With PBE, we obtain for wurtzite SiGe a polycrystalline P-wave velocity of 6.254 km/s, an aggregate shear-wave velocity VS of 3.812 km/s and a Debye temperature ΘD from the average sound velocity of 446.9 K.
With PET-OMat-S (machine-learned potential), we obtain for cubic MgLiSn (F-43m, cubic) a polycrystalline P-wave velocity of 3.958 km/s, an aggregate shear-wave velocity VS of 1.784 km/s and a Debye temperature ΘD from the average sound velocity of 214.2 K.
With PET-OMat-S (machine-learned potential), we obtain for cubic perovskite BaCrO3 (Pm-3m) (remark: not the ground state) a polycrystalline P-wave velocity of 5.996 km/s, an aggregate shear-wave velocity VS of 3.198 km/s and a Debye temperature ΘD from the average sound velocity of 456.7 K.
With rev-vdW-DF2, we obtain for LaIn3 (Pm-3m) a polycrystalline P-wave velocity of 3.510 km/s, an aggregate shear-wave velocity VS of 1.974 km/s and a Debye temperature ΘD from the average sound velocity of 217.1 K. Measurements on it find a Debye temperature of 170 K (AuCu3 type, calorimetric, fit to heat capacity over 7-300 K).